Simulation summary

Formula, Space group, Case, Functional, ΔE_sub [eV]
Cu2GaAlTe4, I-4, "Ge substituting for Al, 1 in 4", PET-OMat-S (machine-learned potential), 1.36